formula; symmetry; system; method; remark; result
dissociation step *Ti(NH3)Br2 → *TiBr2 + *NH3 on the (100) facet of TiN terminated by both N and Ti; -; -; r²SCAN+rVV10//rev-vdW-DF2; the same calculation in rev-vdW-DF2 missed its lab check; activation energy (E_a) relative to the adsorbed reactant state 0.12 eV
W on Ga's site with added H near the interface of amorphous HfO2 on amorphous InGa3Zn2O8; -; 4.0 Å into the amorphous InGa3Zn2O8 from interface 1; HISS; "one site in one model; includes a wider rearrangement of the stack; not checked against measurements"; energy of reaction for passivation, atoms referenced to H2 molecules, Fermi energy at midgap of a-InGa3Zn2O8 (negative = exothermic) -2.27 eV
single platinum atom on the (100) face of rhodium; -; -; r²SCAN+rVV10; "this method missed its lab check on metal adatoms; the program warned about an electronic state"; ΔE_ads from the free atom (negative = exothermic) -5.734 eV
quartz (SiO2); P3221, No. 154; carbon dopant on a silicon site paired with an interstitial copper atom (C(Si)–Cu(i)), charge +2, spin 1/2, about C1 symmetry, nucleus: O with 2 Si at 1.63 to 1.65 Å, 2.41 Å from the atom with the most spin; r²SCAN on HSE06 geometries; in a test radical the isotropic part was over 25% off the all-electron value; "¹⁷O hyperfine coupling (A_xx + A_yy + A_zz)/3 -18.3 MHz; anisotropic ¹⁷O hyperfine coupling constant b (A∥ = a + 2b) -6.18 MHz"
reaction Hhfac* → hfac* + H* on Ru(0001); -; Hhfac: hexafluoroacetylacetone (enol), hfac: hexafluoroacetylacetonate; harmonic transition-state theory on optB88-vdW//rev-vdW-DF2; the same calculation in rev-vdW-DF2 missed its lab check on barriers; "200 °C forward rate constant, log10(k/s⁻¹) 6.4; 300 °C forward rate constant, log10(k/s⁻¹) 7.6; 400 °C forward rate constant, log10(k/s⁻¹) 8.4; log10 of the reverse reaction rate per site in s⁻¹ at unit coverages and 300 °C 2.7; reactive sticking coefficient at 300 °C (log10) 0.0"
reaction Si(OH)2F-OSi(OH)3 + HF + HCl (aq, Si-O cleavage, SiO2 cluster model); -; 3 extra explicit H2O, [preassociated etchant] = 1 M, associative mechanism; ωB97M-V/C-PCM//B3LYP-D4; "this method missed its lab check; the change with temperature is unreliable"; log10(k_Eyring/s⁻¹) per bond at 80 °C with 1 mol/L pre-associated etchant 5.5
the gas-phase ion-pair formation e⁻ + Mo(CO)4(PH3) → Mo(CO)3(PH3)⁻ + CO⁺ + e⁻; -; -; r²SCAN-D4//ωB97X-D3(BJ); not checked against measurements; thermochemical onset at 0 K 14.27 eV
Sn adatom on freestanding N-doped divacancy graphene with 4 N atoms substituted at the vacancy edge; -; -; r²SCAN+rVV10; this method missed its lab check; "maximum binding energy over all sites, relative to the free atom (positive = bound) 5.36 eV; saddle-point energy for permeation relative to the free atom -2.05 eV; E_f at the lowest-energy site (μ_Sn = bulk Sn) -1.97 eV; energy at the through-sheet saddle point with respect to bulk tin 1.34 eV; energy of the most strongly bound site measured from the adatom state on the pristine sheet -4.90 eV; ΔE_TS for passing through the sheet (ref. adatom on pristine sheet) -1.59 eV"